Simulation summary

PBE0-D3(BJ)/SMD//B3LYP-D4 predicts that the reaction in which HF2⁻ cleaves the Sn–N bond of Sn(OH)3-NHSn(OH)3, a model fragment of an oxidised tin nitride surface, in an aqueous medium (3 further explicit waters, etchant at 1 mol/L, a path on which the metal first binds the new group) (remark: this method missed its lab check; includes the metal's uptake of water; the metal may hold too few waters; forms with a further bridge, which can be much lower, were left out) has a ΔG of the reactant complex vs. separated reactants (25 °C) of -91.4 kJ/mol, a G_rel of the Sn–F bond-forming, H-transfer transition state TS1 (25 °C, zero at separated reactants) of -70.2 kJ/mol, a relative Gibbs energy of intermediate 1 (bond intact, new group other than H2O on the metal center, 25 °C, separated reactants = 0) of -115.1 kJ/mol, a free energy of the second transition state (Sn–F bond formation and hydrogen transfer) with respect to the isolated reactants at 25 °C of -64.7 kJ/mol, a ΔG of the second intermediate vs. separated reactants (bond intact, new ligand other than H2O on the metal, 25 °C) of -118.9 kJ/mol and a G_rel of the 3rd TS (Sn-N bond-breaking step, T = 25 °C, zero at isolated reactants) of -60.9 kJ/mol.

r2SCAN-D4/SMD//B3LYP-D4 predicts that the aqueous cleavage of the Si-O bond of Si(OSi(OH)3)F2-OSi(OH)3 (a cluster model of SiO2) by HF with H3O⁺ (3 further explicit waters, etchant at 1 mol/L, its parts already together, associative path) (remark: this method missed its lab check) has a ΔG of the reactant complex vs. separated reactants (25 °C) of 12.0 kJ/mol, a G_rel of the Si–F bond-forming, H-transfer transition state TS1 (25 °C, zero at separated reactants) of 42.8 kJ/mol, a relative Gibbs energy of intermediate 1 (adduct, 25 °C, separated reactants = 0) of 22.1 kJ/mol, a Gibbs free energy change from the separated reactants to the second intermediate, an adduct, at 25 °C of 37.4 kJ/mol and a Gibbs free energy of the product complex relative to the separated reactants at 25 °C of 20.4 kJ/mol.

LC-ωPBE-D3(BJ)/SMD//B3LYP-D4 predicts that the aqueous cleavage of the Si-N bond of Si(NH2)(OH)2-NH2 (a cluster model of silicon nitride) by acid hydrolysis with H3O⁺ (3 further explicit waters, etchant at 1 mol/L, associative path) (remark: this method missed its lab check) has a ΔG of the reactant complex vs. separated reactants (25 °C) of -16.7 kJ/mol, a Gibbs free energy of the first transition state (Si-O bond formation) relative to the separated reactants at 25 °C of 4.0 kJ/mol, a relative Gibbs energy of intermediate 1 (adduct, 25 °C, separated reactants = 0) of -21.4 kJ/mol, a Gibbs free energy change from the separated reactants to the second intermediate, an adduct, at 25 °C of -3.3 kJ/mol, a ΔG(separated reactants → adduct IM3) at 25 °C of -73.6 kJ/mol and a ΔG‡ of TS4 (Si–N bond scission) measured from the separated reactants at 25 °C of -37.6 kJ/mol.

PBE0-D3(BJ)/SMD//B3LYP-D4 predicts that Si-N bond breaking by acid hydrolysis (H3O⁺ in water, Si3N4 cluster model Si(OH)3-N(SiH3)2) (3 further explicit waters, etchant at 1 mol/L, associative path) (remark: this method missed its lab check) has a ΔG of the reactant complex vs. separated reactants (25 °C) of 23.0 kJ/mol, a Gibbs free energy of the first transition state (Si-O bond formation) relative to the separated reactants at 25 °C of 74.0 kJ/mol, a ΔG_IM relative to the sum of the isolated reactants (adduct intermediate, T = 25 °C) of 58.6 kJ/mol, a ΔG(TS2, Si–N cleavage + H transfer) vs. separated reactants at 25 °C of 61.6 kJ/mol and a Gibbs free energy of the product complex relative to the separated reactants at 25 °C of 1.7 kJ/mol.